Zr$_6$GaP$_2$ in P$\bar{6}$2m / BEEF-vdW (remark: doubtful: the average over energy may be far from the value at the Fermi level itself, and can even change the other way) / DOS within ~0.2 eV of E$_F$ 0.383 states/eV per atom
zirconium monosulfide (ZrS) in P$\bar{6}$2m / r²SCAN / DOS within ~0.2 eV of E$_F$ 0.290 states/eV per atom / modulus of rigidity (Hill average) 56.70 GPa / Hill-averaged Young's modulus 147.5 GPa / C$_{11}$ 178.5 GPa / C$_{12}$ 102.8 GPa / C$_{13}$ 79.98 GPa
Hf$_2$NbGe$_2$ in P4/mbm / r²SCAN+SOC / DOS within ~0.2 eV of E$_F$ 0.412 states/eV per atom
ordered BaIn$_{2.5}$Al$_{1.5}$ in P$\bar{4}$m2, at a pressure of 2 GPa / LDA / DOS within ~0.2 eV of E$_F$ 0.274 states/eV per atom